4H-silicon carbide, Ag-for-C substitution (AgC), polytype 4H, site C_h, q = +3, N_def = 1E20 cm^-3, carrier scattering excluded by PBEsol (partly with r2SCAN force constants) + T-matrix and Boltzmann transport (remark: the same calculation in r2SCAN missed its lab check on dopants that give free carriers; the defect's scattering is probably a little low; from a small supercell, whose images affect the defect strongly) -> lattice thermal conductivity at 300 K (perpendicular to c) 147 W/(m K), lattice thermal conductivity at 300 K (along c) 130 W/(m K)